DFT results

At the hybrid DFT (HSE06) level, ordered Mg<sub>0.4</sub>Cd<sub>0.1</sub>Hg<sub>0.5</sub>S<sub>0.2</sub>Se<sub>0.8</sub> (No. 6) shows a median energy of the optical transitions of 5.397 eV.